r²SCAN predicts that Chevrel-phase NpMo6Se8 ((0001)-plane biaxial strain: +1.5%, cell clamped out of plane) has a net spin moment of 0.26 μB/atom.
HSEsol gives V2GaC (P63/mmc) ((10-10) plane strained biaxially by -1.2%) a calculated band gap of 0.00 eV.
GGA-PBEsol predicts that YLuLa2O6 (P-3m1) has a formation energy per atom of -3.31 eV per atom.
GGA-PBEsol gives AgPtCuAl5 (P4mm) (in the CoPtCuAl5 lattice) a power reflection coefficient at 589 nm of 75.04 %, a refractive index at 589 nm of 2.756, an optical extinction coefficient at a wavelength of 589 nm of 5.482, a refractive index at 193 nm of 0.994 and an optical extinction coefficient at a wavelength of 193 nm of 1.915.
r²SCAN predicts that Zr5Si2C3 (R-3m) has a mass per unit volume of 5.828 g cm⁻³, a mean nearest-neighbour (NN) spacing of 2.414 Å, a unit cell dimension a of 3.337 Å, a cell parameter along the c axis of 48.60 Å and a mean bond length between the Si site and its 12 nearest neighbours of 3.093 Å.
BEEF-vdW gives Ni3Cu7 (Cm) (remark: doubtful: it includes the strain energy of another functional's geometry) a formation energy per atom of 0.05 eV per atom.
GGA-PBEsol gives Sr4CaZn (P4/mmm) an elastic stiffness constant C33 of 21.75 GPa, an elastic stiffness constant C44 of 12.85 GPa, a Poisson's ratio νH in the Hill approximation of 0.260, a vL (polycrystal) of 3.092 km/s, an aggregate shear-wave velocity VS of 1.761 km/s and a Debye characteristic temperature from elastic data of 168.3 K.
LDA gives HfTi2N3 (C2/m) (-0.5% biaxial strain in the (010) plane) an electronic density of states near the Fermi level (within about 0.4 eV) of 0.370 states/eV per atom, an energy relative to the unstrained structure of 1.097 meV per atom and a mean biaxial stress (tension positive) of -3.720 GPa.